DFT results

1. baddeleyite-type tantalum oxynitride: r2SCAN quadrupole coupling size (O) 1.84 MHz, highest NQR line (O) 0.493 MHz, field gradient Vzz (N) 1.14 ×10²¹ V/m², field gradient's asymmetry (N) 0.47, quadrupole coupling size (N) 0.564 MHz, highest NQR line (N) 0.489 MHz
2. LaCoGe2 [Cmcm, #63]: r2SCAN bulk modulus 94 GPa
3. CaAgP [P-62m, #189]: r2SCAN interband ε2 (0.5 eV) 1.3, interband ε2 (0.75 eV) 1.2, interband ε2 (1 eV) 1.5, interband ε2 (1.25 eV) 1.9, interband ε2 (1.5 eV) 2.7, interband ε2 (2 eV) 5.4
4. Ho3AuO6 [P-1]: r2SCAN electrons per atom (filled shells, Ho 5d) 1.2, band centre from the valence band top (filled shells, Ho 5d) -2.64 eV, electrons per atom (filled shells, Au 5d) 8.8, band centre from the valence band top (filled shells, Au 5d) -3.85 eV, electrons per atom (filled shells, O 2p) 4.9, band centre from the valence band top (filled shells, O 2p) -2.11 eV
5. FeSn3(PO4)6 [R3, #146]: r2SCAN+U Curie temperature 27 K, mean field temperature 34 K, Curie Weiss temperature 34 K, magnon bandwidth 3.0 meV
6. MgV5Ru6 [Immm]: r2SCAN field gradient Vzz (Mg) -0.15 ×10²¹ V/m², field gradient's asymmetry (Mg) 0.07, quadrupole coupling size (Mg) 0.712 MHz, highest NQR line (Mg) 0.213 MHz
7. BiSeAt [P3m1, #156]: r2SCAN+rVV10 shifted to the HSE06 gap refractive index at 589 nm (across c) 4.79, refractive index at 589 nm (along c) 4.05
8. Sr4MgGa [C2/c, #15]: r2SCAN electrons per atom (filled shells, Ga 4s) 1.7, band centre from the Fermi level (filled shells, Ga 4s) -5.43 eV, electrons per atom (filled shells, Ga 4p) 3.3, band centre from the Fermi level (filled shells, Ga 4p) -0.85 eV
9. Nb11W [Immm]: r2SCAN states at the Fermi level per eV per atom of its element (Nb 4d) 1.09, states at the Fermi level per eV per atom of its element (W 5d) 0.75
10. FeCoGa2 [P4/mmm, #123]: r2SCAN bulk modulus 148 GPa
11. Rh5In3 [Cmmm, #65]: r2SCAN permittivity at 633 nm (ε1) -6.7, permittivity at 633 nm (ε2) 22
12. Ti2V2Mo [C2/m]: r2SCAN quadrupole coupling size (V) 1.96 MHz, highest NQR line (V) 0.421 MHz, field gradient Vzz (Mo) 3.48 ×10²¹ V/m², field gradient's asymmetry (Mo) 0.59, quadrupole coupling size (Mo) 1.85 MHz, highest NQR line (Mo) 0.524 MHz
13. CeHICl [P63mc, #186]: r2SCAN+rVV10 electrons per atom (filled shells, Ce 5d) 1.8, electrons per atom (filled shells, Ce 4f) 1.2, band centre from the valence band top (filled shells, Ce 4f) -0.26 eV, electrons per atom (filled shells, H 1s) 1.1, band centre from the valence band top (filled shells, H 1s) -3.30 eV, electrons per atom (filled shells, I 5p) 5.2
14. NiPdB [Fdd2, #43]: r2SCAN nearest neighbours (Ni–B) 2.02 Å, nearest neighbours (Pd–B) 2.17 Å
15. Ag3(PO4)2 [P21/c, #14]: r2SCAN nearest neighbours (P–O) 1.50 Å, nearest neighbours (Ag–O) 2.14 Å
16. Y4AlGe3 [Pmm2, #25]: r2SCAN bulk modulus 81 GPa
17. BaSrSiO4 [P212121]: r2SCAN elastic constant (C44) 43.3 GPa, elastic constant (C55) 48.2 GPa, elastic constant (C66) 44.1 GPa
18. C7H3NO6U [P212121]: r2SCAN+rVV10 electrons per atom (filled shells, O 2p) 4.5, band centre from the valence band top (filled shells, O 2p) -2.43 eV, electrons per atom (filled shells, N 2p) 3.5, band centre from the valence band top (filled shells, N 2p) -3.63 eV, electrons per atom (filled shells, H 1s) 0.7, band centre from the valence band top (filled shells, H 1s) -5.17 eV
19. La6AuIn [I4/mmm, #139]: r2SCAN formation energy -0.34 eV/atom
20. InCrO4 [Cmcm, #63]: r2SCAN+U electrons per atom (filled shells, O 2p) 4.8, band centre from the valence band top (filled shells, O 2p) -3.98 eV
21. Tl5Te2Br [I4/mcm, #140]: r2SCAN+rVV10 energy above hull 0.0 meV/atom, cohesive energy 2.79 eV/atom, density 8.59 g/cm³, formation energy with spin-orbit coupling -0.438 eV/atom [measured: formation enthalpy = -343.9 kJ/mol (298 K, EMF measurements)]
22. AgAu6In [Amm2]: r2SCAN electrons per atom (filled shells, Ag 4d) 9.8, band centre from the Fermi level (filled shells, Ag 4d) -4.82 eV, electrons per atom (filled shells, Au 5d) 9.7, band centre from the Fermi level (filled shells, Au 5d) -4.49 eV, electrons per atom (filled shells, In 5s) 1.4, band centre from the Fermi level (filled shells, In 5s) -6.30 eV
23. Cs2KCmI6 [Fm-3m, #225]: r2SCAN+rVV10 net moment 7 μB per formula unit, magnetisation 0.16 T
24. W2CoIr9 [P4/mmm]: r2SCAN states at Fermi level with spin-orbit coupling 0.51 per eV per atom, cohesive energy with spin-orbit coupling 6.67 eV/atom
25. Cd2Cr3O8 [P-1, #2]: HSE06 sizes of the largest moments within atomic spheres (Cr) 1.73 μB
26. Rb2TlCrBr6 [P21/c, #14]: r2SCAN+U+rVV10 electrons per atom (filled shells, Rb 4p) 6.0, band centre from the valence band top (filled shells, Rb 4p) -9.55 eV, electrons per atom (filled shells, Tl 6s) 1.9, band centre from the valence band top (filled shells, Tl 6s) -3.45 eV, electrons per atom (filled shells, Tl 6p) 0.9, electrons per atom (filled shells, Cr 3d) 4.5
27. C7H6ClNO5 [P-1]: r2SCAN+rVV10 shifted to the HSE06 gap onset of direct absorption at 1 per μm 3.30 eV, theoretical onset above band gap 0.11 eV, onset of direct absorption at 10 per μm 3.40 eV, direct absorption at 589 nm 0.00 per μm, efficiency of an ideal solar cell 0.5 μm thick by direct absorption 1.8 %
28. Ca2Ni2In [Immm, #71]: r2SCAN quadrupole coupling size (Ni) 7.16 MHz, highest NQR line (Ni) 3.86 MHz, field gradient Vzz (In) 13.5 ×10²¹ V/m², field gradient's asymmetry (In) 0.41, quadrupole coupling size (In) 251 MHz, highest NQR line (In) 41.3 MHz
29. BaSr3Au [Pm-3m, #221]: r2SCAN wavelength (dip in reflectance) 440 nm, reflectance (dip in reflectance) 47 %
30. ZrNbMo [Imma, #74]: r2SCAN absorption of a small sphere in water (400 to 700 nm) 10 μm²/μm³, absorption of a small sphere in water (700 to 1350 nm) 3.5 μm²/μm³
31. BaSrCa4 [F-43m, #216]: r2SCAN (remark: metallic, and in good metals electrons carry most of the heat) bulk over shear modulus 1.47, longitudinal sound speed 3.69 km/s, transverse sound speed 2.20 km/s, mean sound speed 2.43 km/s, Debye temperature 195 K, minimum lattice thermal conductivity 0.33 W/(m K)
32. rhombohedral La2NiMnO6 [R-3]: HSE06 theoretical least direct gap 3.35 eV